First-principles data

Al5 Ni1, (110)-oriented film, ~8 Å thick, outermost Al replaced by Cu / HSE / calculated band gap Eg: 0.00 eV
orthorhombic Hf1 Ni1 Sc1 (space group Pnma, #62) / HSE / calculated band gap Eg: 0.00 eV